the gas-phase ligand exchange TiCl4 + Al(C2H5)3 → Ti(C2H5)Cl3 + Al(C2H5)2Cl
functional: ωB97X-D3(BJ)
change in entropy from reactants to products at 298 K and 1 bar: 23.4 J/(mol K)
reaction zero-point energy change ΔE_ZPE: 0.0 kJ/mol

bare TiN(100), reaction [C5H7O2]* + Ru(chd)(CO)3 → [C5H7O2]Ru(chd)(CO)2* + CO (Ru(chd)(CO)3 = tricarbonyl(1,3-cyclohexadiene)ruthenium) at a full inhibitor layer of acetylacetone (enol) (bound by Hacac → C5H7O2* + ½ H2; 3.4 per nm²), 1.78 nm² cell
functional: optB88-vdW//r²SCAN+rVV10
remark: not checked against measurements; a structure isn't fully relaxed; from a constrained structure, not a true saddle
transition-state energy referenced to the reactants at infinite separation: 5.00 eV

ZnNi₄Zr in F-43m, cubic, structure optimized with r2SCAN
functional: r²SCAN + Boltzmann transport with a constant mean free path
remark: not checked against measurements
relative resistivity change in a transverse magnetic field (orbital effect, averaged over three axes, B times mean free path of 100 T nm): 2.1 %
relative resistivity change in a transverse magnetic field (orbital effect, averaged over three axes, B times mean free path of 1000 T nm): 74 %
longitudinal orbital MR ratio [ρ(B) − ρ(0)]/ρ(0) at Bℓ = 100 T nm, three-axis mean: 1.1 %
longitudinal orbital MR ratio [ρ(B) − ρ(0)]/ρ(0) at Bℓ = 1000 T nm, three-axis mean: 22 %

Si2Cl6 adsorbed on bare Si(100), with buckled dimers (p(2×2)), coverage 0.85 per nm², reacted: split into Si2Cl5 (on Si) and Cl (on Si), 1 Si-Cl bond opened
functional: ωB97M-V//r²SCAN+rVV10
remark: the same calculation in r2SCAN+rVV10 missed its lab check; other products may be lower
energy change on reactive adsorption of the gas-phase molecule (negative if exothermic): -3.05 eV

S_Sc at the Al₃Sc(111)//Ru(0001) CSL interface, interfacial solute density of one atom per 0.87 nm², 3:13 surface cells in coincidence at 16.1°, ruthenium layer strained by 2.7% and 2.7%
functional: r2SCAN meta-GGA
remark: not checked against measurements; an idealized interface, with no sites tried inside the Ru; the conductor would break within itself first
free-surface segregation energy from a substitutional site in bulk Al3Sc (negative if bound) (solute on the Ru fracture surface): -3.05 eV

tetragonal (P42/nmc) ZrO2 with Y on 12.5% of the cation sites, Ti on 6.25% of the cation sites and compensating vacancies on 3.12% of the O sites, stress-free, one quasi-random Zr26Y4Ti2O62 cell
functional: GGA-PBEsol
remark: not checked against measurements; the tetragonal cell is distorted, and is tetragonal only on average; the cell is held, and may deform if free
orientationally averaged ε∞: 5.49

ZnTe in F-43m, Li on Zn's site at the intrinsic stacking fault on (111), charge -1
functional: HSE06 on r²SCAN geometries
remark: not checked against measurements
dopant segregation energy at the site closest to the fault plane, taken from the side of the polar fault with the lower dopant energy, negative values meaning segregation is favored: 0.003 eV

gas-phase reaction C6H5NH2 + SiH(OSiH3)3 → H2 + Si(OSiH3)3(NHC6H5), second reactant: a molecular model of a hydride; surface modeled: silica
functional: transition-state theory with Eckart tunneling on ωB97M-V//ωB97X-D3(BJ)
remark: not checked against measurements
base-10 logarithm of the limiting high-pressure rate constant k∞ in cm³ molecule⁻¹ s⁻¹ at 100 °C: -36.8
base-10 logarithm of the limiting high-pressure rate constant k∞ in cm³ molecule⁻¹ s⁻¹ at 200 °C: -32.7
base-10 logarithm of the limiting high-pressure rate constant k∞ in cm³ molecule⁻¹ s⁻¹ at 300 °C: -29.9
base-10 logarithm of the limiting high-pressure rate constant k∞ in cm³ molecule⁻¹ s⁻¹ at 400 °C: -27.9

monoclinic (P21/c) Hf0.5Zr0.5O2 with Al on 3.12% of the cation sites, Sc on 3.12% of the cation sites and compensating vacancies on 1.56% of the O sites, stress-free, one quasi-random Hf15Zr15AlScO63 cell
functional: r²SCAN+rVV10
beta angle of the monoclinic unit cell: 99.5 deg
crystal volume per cation-sublattice site: 34.42 Å3

bixbyite Y₂O₃, N interstitial, chemical potentials referenced to the elemental phases
functional: HSE06 hybrid DFT
remark: a lower state may be missing; not checked against measurements
formation energy with the Fermi level at midgap: 3.91 eV
lowest-formation-energy charge state at midgap: 0.00 e
formation energy in the +3 charge state with the Fermi level at the valence band maximum: -0.86 eV
formation energy in the +2 charge state with the Fermi level at the valence band maximum: -0.10 eV
formation energy in the 0 charge state with the Fermi level at the valence band maximum: 3.91 eV
formation energy in the -1 charge state with the Fermi level at the valence band maximum: 6.91 eV

reaction Ti(CH3CH(CH2)CH3)CpCl2* → TiCpCl2* + CH3CH(CH2)CH3* on Al-terminated Al3Ti(110)
functional: rev-vdW-DF2
remark: the saddle is mainly another motion than the bond's breaking
titanium-carbon distance in the activated complex (bond being broken): 4.04 Å
magnitude of the TS imaginary frequency with the slab atoms held fixed: 66 cm-1
net atomic Bader charges summed over the adsorbate in the transition state: -1.98 e
zero-point energy correction to the forward activation energy: -0.04 eV

β-Si3N4 in P63/m, vacancy of Si next to interstitial O, charge -3, spin 1/2, about Cs symmetry, nucleus: Si with 4 N at 1.72 to 1.75 Å, 2.47 Å from the atom with the most spin, mean of 2 alike
functional: r²SCAN on HSE06 geometries
local spin population from Voronoi analysis: 0.014 electrons

amorphous indium gallium zinc oxide with an atomic ratio of In:Ga:Zn = 2:1:2, O atom (bonded to 1 Ga and 2 Zn; to 1 Ga and 3 Zn without the defect; 2.88 Å from the defect) at an O vacancy (charge +2; the missing O was bonded to 1 In and 2 Ga; nearest metals Ga at 2.6 Å, In at 2.7 Å, Ga at 2.8 Å, Zn at 3.3 Å and Ga at 3.3 Å)
functional: LAK on r²SCAN geometries
remark: such values missed their lab check; a learned potential made the glass
¹⁷O quadrupolar coupling constant C_Q: -2.70 MHz

Hf₀.₅Zr₀.₅O₂ in the tetragonal P42/nmc structure with Sc replacing 12.5% of the cations, charge-balanced by vacancies on 3.12% of the O sites, lattice-matched to the polar phase's (111) plane under +2% biaxial strain, own minimum-energy orientation, cation disorder from a single Hf₁₄Zr₁₄Sc₄O₆₂ SQS
functional: GGA-PBEsol
remark: the same calculation in r2SCAN+rVV10 missed its lab check; the tetragonal cell is distorted, and is tetragonal only on average
average low-frequency dielectric constant at constant strain: 32.0
static permittivity normal to the film at fixed strain, with its fourfold axis at about 55° to the film's normal: 27.2
lowest principal clamped static permittivity ε^S: 22.8
intermediate principal static dielectric constant at constant strain: 31.7
largest principal static relative permittivity ε^S: 41.4

a-WO₃ surface (4.1 OH nm⁻²) representing the native oxide of tungsten, reaction O-H* + MoO2Cl2 → O-MoO2Cl* + HCl at a full inhibitor layer of acetic acid (bound by AcOH + OH* → C2H3O2* + H2O; 3.4 per nm²), simulation cell cross-section 1.46 nm²
functional: ωB97M-V//r²SCAN+rVV10
remark: not checked against measurements; an unconfirmed saddle; one patch of a glass that a learned potential made
transition-state energy referenced to the reactants at infinite separation: 0.50 eV
barrier height measured from the adsorbed state: 1.44 eV
ETS(inhibited) − ETS(uninhibited), each at its best site: 0.71 eV

amorphous indium gallium zinc oxide with an atomic ratio of In:Ga:Zn = 1:1:4, Ga atom (bonded to 4 O; 3.94 Å from the defect) at an O vacancy (charge +2; the missing O was bonded to 1 In, 1 Ga and 1 Zn; nearest metals In at 2.2 Å, Zn at 2.3 Å, Ga at 2.8 Å, Zn at 3.1 Å and Zn at 3.4 Å)
functional: r2SCAN meta-GGA
remark: not checked against measurements; a learned potential made the glass; without the cell's charged background, about 0.2 eV higher per unit of positive charge; with the core hole its sign may differ
Ga 1s BE shift (initial state only) vs. mean Ga BE of the defect-free film: 0.19 eV
initial-state ΔBE(Ga 1s) vs. the same atom without the defect: 0.12 eV